[HSE06 hybrid DFT] Ba2YPaO6 (R-3): theoretical least direct gap = 5.53 eV
[HSEsol] TlSe-type TlS: theoretical least direct gap = 1.33 eV, theoretical band gap with spin-orbit coupling = 1.10 eV, density = 7.70 g/cm³, energy above competing phases = 8 meV/atom [expt.: band gap 0.9 eV, density 7.62 g/cm³ (tetragonal); TlS (TlS II, α-NaFeO2 type, R-3m): optical gap 1.0 eV (298 K, metastable high-pressure phase, measured at ambient pressure; approximate, ±0.1 eV, optical absorption)]